Computed values

* OV [P6$_3$/mmc, hexagonal]: r²SCAN+U lowest energy among non-FM spin configurations, referenced to FM -508 meV per magnetic atom
* Li4CuZnO4 [Pmm2]: DFT (r2SCAN) lowest energy among non-FM spin configurations, referenced to FM -2.5 meV per magnetic atom
* Ni$_9$O$_{10}$ [C2/m, monoclinic]: r²SCAN+U lowest energy among non-FM spin configurations, referenced to FM -64 meV per magnetic atom
* As$_4$Mn$_3$Rb$_2$Sn [Cm, monoclinic]: r²SCAN+rVV10 lowest energy among non-FM spin configurations, referenced to FM -336 meV per magnetic atom
* NbO$_6$V$_2$ [P4$_2$/mnm, tetragonal]: DFT (r2SCAN) lowest energy among non-FM spin configurations, referenced to FM 35.8 meV per magnetic atom
* Co$_3$LiRh$_4$ [Im$\bar{3}$m, cubic]: DFT (r2SCAN) lowest energy among non-FM spin configurations, referenced to FM 206 meV per magnetic atom
* Sr3LaCrTc3O12 [P1, no. 1]: r²SCAN+U lowest energy among non-FM spin configurations, referenced to FM -240 meV per magnetic atom
* CsMoF4 [P2/m]: DFT (r2SCAN) lowest energy among non-FM spin configurations, referenced to FM -174 meV per magnetic atom
* Cs$_2$CuHg$_2$O$_4$ [P2/m, monoclinic]: r²SCAN+rVV10 lowest energy among non-FM spin configurations, referenced to FM -26 meV per magnetic atom
* As$_3$BiMn$_2$Sr$_2$ [Imm2, orthorhombic]: r²SCAN+rVV10 lowest energy among non-FM spin configurations, referenced to FM -427 meV per magnetic atom
* BaFeLiSe$_3$ [C2/m, monoclinic]: r²SCAN+rVV10 lowest energy among non-FM spin configurations, referenced to FM -241 meV per magnetic atom
* F$_{12}$V$_5$ [P$\bar{1}$, triclinic]: r²SCAN+rVV10 lowest energy among non-FM spin configurations, referenced to FM 17 meV per magnetic atom
* Cr3O5 [C2/c]: r²SCAN+U lowest energy among non-FM spin configurations, referenced to FM 14 meV per magnetic atom
* F$_7$FeKRu [Imma, orthorhombic]: DFT (r2SCAN) lowest energy among non-FM spin configurations, referenced to FM -16 meV per magnetic atom
* MnNaO$_2$ [I4$_1$/amd, tetragonal]: r²SCAN+U lowest energy among non-FM spin configurations, referenced to FM -45 meV per magnetic atom
* As$_2$Cr$_2$La$_2$O$_3$ [I4/mmm, tetragonal]: DFT (r2SCAN) lowest energy among non-FM spin configurations, referenced to FM -222 meV per magnetic atom
* GeMn$_2$N$_4$Zn [I$\bar{4}$2m, tetragonal]: DFT (r2SCAN) lowest energy among non-FM spin configurations, referenced to FM 14 meV per magnetic atom
* CoH$_5$Mn$_2$Se [I4mm, tetragonal]: r²SCAN+rVV10 lowest energy among non-FM spin configurations, referenced to FM -165 meV per magnetic atom
* FeLiO$_4$Ti [Cm, monoclinic]: r²SCAN+U (remark: the magnetic order is undecided) lowest energy among non-FM spin configurations, referenced to FM -81 meV per magnetic atom
* NaO$_6$OsU [P2$_1$, monoclinic]: DFT (r2SCAN) lowest energy among non-FM spin configurations, referenced to FM -90 meV per magnetic atom
* Cl$_6$Co$_2$Rh [Pnnm, orthorhombic]: r²SCAN+rVV10 lowest energy among non-FM spin configurations, referenced to FM -16.7 meV per magnetic atom
* FeO$_3$Ti [P1, triclinic]: r²SCAN+U (remark: the magnetic order is undecided) lowest energy among non-FM spin configurations, referenced to FM -22 meV per magnetic atom
* Cr2F5 [P-1]: r²SCAN+U lowest energy among non-FM spin configurations, referenced to FM -72 meV per magnetic atom
* MnZnSi2As4 [I-4]: DFT (r2SCAN) lowest energy among non-FM spin configurations, referenced to FM -14 meV per magnetic atom
* Al$_4$FeW [F222, orthorhombic]: DFT (r2SCAN) lowest energy among non-FM spin configurations, referenced to FM 131 meV per magnetic atom
* Co2(PO4)(OH) [Cc]: DFT (r2SCAN) lowest energy among non-FM spin configurations, referenced to FM -21 meV per magnetic atom
* CoCrO$_5$P [C2/c, monoclinic]: r²SCAN+U lowest energy among non-FM spin configurations, referenced to FM -17 meV per magnetic atom
* Cl$_7$CsMnW [P4$_2$/mmc, tetragonal]: r²SCAN+rVV10 lowest energy among non-FM spin configurations, referenced to FM -8 meV per magnetic atom
* Ba$_2$Cu$_4$La$_2$O$_9$ [P4mm, tetragonal]: DFT (r2SCAN) lowest energy among non-FM spin configurations, referenced to FM -77 meV per magnetic atom
* As$_3$CrLi$_2$Mn$_2$ [R$\bar{3}$m, rhombohedral]: DFT (r2SCAN) lowest energy among non-FM spin configurations, referenced to FM -144 meV per magnetic atom
* Cs3Co4O8 [P-4]: r²SCAN+U lowest energy among non-FM spin configurations, referenced to FM -379 meV per magnetic atom
* Cs3CuO3 [P63/m]: r²SCAN+rVV10 lowest energy among non-FM spin configurations, referenced to FM -1 meV per magnetic atom